Computed values

formula; symmetry; case; functional; remark; result
BaNiO3; P6_3cm; temperature: 300; HSE; -; "mean lattice thermal conductivity with one isotope of each element at 300 K by the Boltzmann equation in HSE06 15.84 W/(m K); share of the heat-carrying phonons' scattering that is by four-phonon collisions at 300 K by the Boltzmann equation in HSE06 8.4 %; free path beyond which half of the heat is carried at 300 K by the Boltzmann equation in HSE06 17.2 nm"
CsLiZn2Te3; P42/mmc; -; r2SCAN+rVV10; -; formation energy -0.82 eV/atom
cupromolybdite (Cu3Mo2O9); -; -; r2SCAN+U; -; "density 4.50 g/cm³; energy above competing phases 9 meV/atom"
MgSiN2; Pna21; -; r2SCAN, of the electrons alone, at long wavelengths; -; "birefringence 0.032; refractive index 2.014"
NbTe3; Cmcm; -; r2SCAN+rVV10; -; bulk modulus 43 GPa
RbPrCdS3; P6_3mc; carriers: electrons; PBEsol, with the gap widened to HSE06's; 4f levels left out; "electronic permittivity with the gap widened to HSE06's 4.7; static permittivity with the gap widened to HSE06's 12.7"
HfTi2TaN4; I4/mmm; -; r²SCAN; -; calculated band gap 0.00 eV
Y2W3O12; P2_1/c; -; r²SCAN; -; volume 13.3 Å³/atom
CsCl-type CoGa; -; double counting: fixed, kelvin: 600, wavelength: 555; r2SCAN+DMFT at 600 K with a fixed double counting, paramagnetic, from the conductivity under 0.5 eV; -; plasma energy of the conductivity under 0.5 eV by DMFT 4.04 eV
CaAs2O6; P6_3/mcm; -; r2SCAN's harmonic phonons, and in part a learned potential's expansion of a structure that it relaxed and DFT didn't; -; "zero-point shift of the gap, with r2SCAN's phonons -728 meV; shift of the gap at 300 K from the static crystal's, with r2SCAN's phonons -868 meV; change of the gap with temperature near 300 K, with r2SCAN's phonons -0.946 meV/K"
ZnGeCl4; P2_1/c; -; HSE; -; calculated band gap 4.85 eV
Pt4TeSe3; Cm; -; vdW-DF3-opt2; -; magnetic moment 0.00 μB/atom